Computed values

We ran r2SCAN+U on MnFeTiSb<sub>2</sub>(PO<sub>4</sub>)<sub>6</sub> (space group P1, #1) and found that its volume per atom is 12.7 Å³/atom.
When Ni<sub>8</sub>OSe<sub>15</sub> (space group P1, #1) is calculated with DFT-r2SCAN, the bulk modulus K is 76 GPa.
When the (211) surface of Zr2NbGe2 (space group Immm) is calculated with DFT-r2SCAN, the surface energy σ is 1.65 J/m².
When NaAuCl4 (space group Cmc21) is calculated with DFT-r2SCAN, the E<sub>f</sub> is -1.00 eV atom⁻¹.
We ran a search for surface states (r2SCAN) on scheelite-type yttrium orthoarsenate (face: (0 0 1), atoms: as cut) and found that its computed portion of the bandgap spanned by surface states is 0.28 eV, its computed energy by which filled surface states extend into the bandgap is 0.24 eV and its computed band gap narrowing due to unoccupied surface states is 0.04 eV.
When Zr5TaC6 (space group P-3m1) is calculated with DFT-r2SCAN, the shear modulus of elasticity is 187 GPa and the Young's modulus E is 448 GPa.
We ran r2SCAN+rVV10 on CuInSi<sub>2</sub>As<sub>4</sub> (space group I-4, #82) and found that its E<sub>f</sub> is -0.17 eV atom⁻¹.
Experimentally, Gd2O3 (cubic D5_3, Ia-3) has a density of 7.407 g/cm³. We ran DFT-r2SCAN on Gd2O3 (space group P63mc) and found that its ρ is 8.42 g/cm3, its energy above the convex hull of competing phases is 105 meV atom⁻¹ and its E<sub>coh</sub> is 6.93 eV atom⁻¹.
When Ca3Al2Hf2SiO12 (space group I41/acd) is calculated with DFT-HSE06, the net spin moment is 0.00 Bohr magnetons per atom.
We ran DFT-r2SCAN on GeSi<sub>2</sub>N<sub>4</sub> (space group Pm, #6) and found that its computed smallest direct gap is 4.37 eV.
When yttrium hypocarbide (space group P-3m1, #164) is calculated with DFT-r2SCAN, the shear modulus of elasticity is 25 GPa and the Young's modulus E is 66 GPa.
We ran DFT-r2SCAN on the Ca<sub>2</sub>AgO<sub>2</sub>Cl(10-14) surface (space group R-3m, #166) and found that its surface energy σ is 0.65 J/m².
When Tc<sub>2</sub>AlSi (space group P4/mmm, #123) is calculated with a learned potential, on a structure that the potential relaxed and DFT didn't, the volume of the MLFF-optimized structure without DFT optimization is 13.35 Å³/atom, the formation energy from a machine-learning potential on its own relaxed structure without DFT relaxation is -0.357 eV atom⁻¹ and the ΔE<sub>MLIP</sub> vs. competing phases (MLIP-relaxed, not DFT-relaxed) is 168 meV atom⁻¹.
When Rb<sub>2</sub>ZrTe<sub>3</sub> (space group P2<sub>1</sub>/c, #14) is calculated with DFT-r2SCAN, the volume per atom is 39.9 Å³/atom.
We ran derived from HSE06, and from the study of a defect (r2SCAN, against HSE06's band edges, with one trapped carrier's self-interaction removed) on the Ca<sub>La</sub> defect in La<sub>6</sub>WO<sub>12</sub> (space group R-3, #148) and found that its energy separation between the dopant's acceptor level and the closer band edge is 1.06 eV.
We ran DFT-r2SCAN on ThPa<sub>2</sub>C<sub>2</sub>O<sub>3</sub> (space group R3m, #160) and found that its bulk modulus K is 186 GPa.